Q: What does DFT-r2SCAN give for KCaP3O9 [Pnma]?
A: The potassium 3p occupation number per atom is 6.0, the centroid of the occupied K 3p PDOS (E_VBM = 0) is -10.91 eV, the phosphorus 3p occupation number per atom is 1.1, the centroid of the occupied P 3p PDOS (E_VBM = 0) is -5.15 eV, the oxygen 2p occupation number per atom is 5.0 and the centroid of the occupied O 2p PDOS (E_VBM = 0) is -2.44 eV.